Computed values

Q: What does LDA give for the (001) surface of rock-salt CrN (space group Fm-3m) (18.2 Å film) (remark: not the ground state)?
A: The work function is 3.92 eV.

Q: What does HSE12s give for the (10-10) face of hexagonal Al6Sc2Y (space group P6/mmm) (13.4 Å thick film)?
A: The work function is 4.44 eV.

Task: estimate the LDA result for the (110) face of tetragonal PbCa (space group P4/mmm) (20.1 Å thick film).
Answer: work function 3.28 eV

Q: What does SG4 give for the (11-20) face of rhombohedral ZnHf2C (space group R-3m) (9.7 Å thick film)?
A: The work function is 3.18 eV.

Q: What does MS1 give for an atomically thin sheet of trigonal Ni2SeS3 (space group P-3m1) (2-layer)?
A: The work function is 5.20 eV.

Task: estimate the SOGGA result for the (100) face of tetragonal Nb2TaSi2 (space group P4/mbm) (13.4 Å thick film).
Answer: work function 4.27 eV

Q: What does PBEsol give for the (11-20) face of rhombohedral Ti2HfC2 (space group R-3m) (4.7 Å thick film)?
A: The work function is 3.39 eV.

Task: estimate the r²SCAN result for the (110) face of cubic AlPtLi2 (space group F-43m) (12.7 Å thick film).
Answer: work function 3.90 eV

Task: estimate the r²SCAN result for the (001) face of orthorhombic SnLa (space group Cmcm) (8.8 Å thick film).
Answer: work function 2.99 eV

Task: estimate the vdW-DF3-opt2 result for the (100) face of monoclinic Al3Cu8 (space group C2/m) (8.0 Å thick film).
Answer: work function 4.69 eV

Q: What does PBEsol give for the (110) face of orthorhombic ReNbS2Te2 (space group Imm2) (5.1 Å thick film)?
A: The work function is 4.88 eV.

Task: estimate the r2SCAN+D3(BJ)-ATM result for an atomically thin sheet of monoclinic VMo3Se7Te (space group Cm) (1L) (remark: doubtful).
Answer: work function 5.57 eV

Q: What does HSE06 give for the (110) face of tetragonal ScTe (space group P4/nmm) (14.1 Å thick film)?
A: The work function is 3.44 eV.

Q: What does vdW-DF2 give for the (111) face of cubic Pd6BBi2 (space group Fm-3m) (14.5 Å thick film)?
A: The work function is 4.85 eV.

Q: What does LDA give for the (001) surface of Ag4Cu (space group Cmcm) (6.0 Å film)?
A: The work function is 4.51 eV.

Q: What does HSE12s give for the (010) face of orthorhombic Ga2Sr2BaSi2 (space group Immm) (12.1 Å thick film)?
A: The work function is 3.36 eV.

Q: What does PBEsol+D3(BJ) give for the (001) surface of Cd4HgO5 (space group I4/m) (4.7 Å film) (remark: doubtful)?
A: The work function is 5.15 eV.

Q: What does HSE06 give for the (0001) face of rhombohedral Pd6Ca2Si (space group R-3m) (20.2 Å thick film)?
A: The work function is 4.38 eV.

Task: estimate the r²SCAN result for the (010) face of orthorhombic Zn6Cu5Pd (space group Cmmm) (5.7 Å thick film).
Answer: work function 4.45 eV

Task: estimate the HSE06 result for the (110) face of orthorhombic GaCu2Y2 (space group Cmmm) (11.6 Å thick film).
Answer: work function 2.96 eV

Task: estimate the r²SCAN result for the (11-20) face of trigonal Rh2Ir7 (space group P-31m) (7.0 Å thick film).
Answer: work function 5.18 eV

Task: estimate the LDA result for the (110) face of cubic CdLi2Sb (space group Fm-3m) (4.7 Å thick film).
Answer: work function 3.50 eV

Task: estimate the MS-PBEl result for a (110)-oriented slab of Au4Si (thickness ≈ 8 Å).
Answer: work function 4.43 eV

Task: estimate the PBEsol result for the (11-20) face of trigonal Al2Ta3ZrC2 (space group P3m1) (7.8 Å thick film).
Answer: work function 3.54 eV